First-principles data

Within optB86b-vdW+U, CdLa2NiO6 (space group R3) (R3 ordering, 71% unlike pairs) (remark: doubtful: it includes the strain energy of another functional's geometry) is found to have a configurational energy relative to the ordered R-3 structure containing 57% unlike pairs of 149.8 meV/atom.